Simulation summary

According to HSE06 ΔSCF on r2SCAN+rVV10 geometries, a surface Zn atom (bonded to 4 O, and to O of the adsorbate; 1.1 Å below the adsorbate-free surface's top heavy atom) beside adsorbed atomic O on hydroxylated (0001) slab of wurtzite ZnO (bridging OH: 5.6 nm⁻²) (0.92 nm⁻² coverage) (remark: the slab has an unscreened polarization field; the slab's own field lowers the top's lines by roughly 0.2 eV against the substrate's; its calibration, in a metal, may not carry over; a bond of the surface opens) has a core-level Zn 2p3/2 binding energy (from the vacuum level of the adsorbate-free surface, calibrated to one measured line) of 1024.41 eV.
At the HSE06 ΔSCF on r2SCAN+rVV10 geometries level, a Zn atom (bonded to 2 C, and to 2 O of the surface) of intact adsorbed ZnEt2 on clean (001) face of HfO2 in the monoclinic phase (0.95 nm⁻² coverage) (remark: its lab check passed, but had no case like this; the surface is metastable, as it has a lower form; its calibration, in a metal, may not carry over) shows a core-level Zn 2p3/2 binding energy (from the vacuum level of the adsorbate-free surface, calibrated to one measured line) of 1026.89 eV.